First-principles data

formula	symmetry	case	theory	remark	result
PbLaZnNbO6	No. 146	-	WC	doubtful	effective mass of electrons 1.42 m0
Ir8AgAu	P2/m	-	r2SCAN	-	mass per unit volume 20.75 g/cc; ⟨dNN⟩ 2.690 Å; length of lattice vector a 4.744 Å; lattice constant b 2.739 Å; length of lattice vector c 11.46 Å; β (conventional cell) 98.06 °
AuS2Cl	C2221	-	LDA	doubtful: it relaxed to a cell whose proportions differ from the given one's by over 8%	formation energy -0.3 eV per atom
Ni3Ag2Cu2	No. 107	-	SevenNet-l3i5 (machine-learned potential)	without LO-TO splitting	top zone-centre optical mode 263 1/cm
HfTi3O8	Cm	-	PBEsol	-	orientationally averaged effective hole mass (harmonic average) 2.667 m0
GdOH	No. 166	+3% biaxial strain in the (0001) plane	WC	-	highest spin moment of any atom 6.888 μB
BaYLiS3	No. 11	-	LDA	doubtful: it includes the strain energy of another functional's geometry	formation energy -2.2 eV per atom
Ir3P2	P-4m2	-	PBEsol	-	formation energy -0.3 eV per atom